Calculated properties

Within DFT-PBEsol, Sb replacing Sn (SbSn) (12-fold site) in Mn₃Sn₂Se₂ in R3̄m, rhombohedral (1 of 8 replaced) is found to have a lattice constant a of 5.407 Å, a lattice constant c of 14.03 Å, a mean distance from the doped site to its 12 nearest neighbours of 2.986 Å and a change in volume per atom of 0.250 %.
The (100) surface of Ti3Pd7 in C2/m (13.7 Å film) was studied in DFT (r2SCAN), where its mean distance to the nearest neighbour equals 2.615 Å, its distance between the film's outermost nuclei equals 12.16 Å and its shortest distance between two atoms equals 2.477 Å.